Computed values

compound	symmetry	case	method	remark	ΔEf [eV atom⁻¹]
Na3PSe4	P-421c	-	GGA-PBE	-	-0.76
IrNiGe2	Pmn21	-	LDA	doubtful: it includes the strain energy of another functional's geometry	-0.36
MgZn5O6	P3m1	-	MACE-MPA-0 (machine-learned potential)	-	-1.77
wurtzite SiGe	-	-	GGA-PBE	-	0.05
Hf2ZrTi3N6	P2/m	-	MACE-MPA-0 (machine-learned potential)	-	-1.75
GaTeCl	Pnnm	sheet, 1 layer	PET-OMat-S+D3(BJ) (machine-learned potential)	-	-0.76
Mo3S4SeTe	Cm	-	PBE+D3(BJ)	-	-0.83
HfZr4Ta3S16	P3m1	-	PBE+D3(BJ)	-	-1.44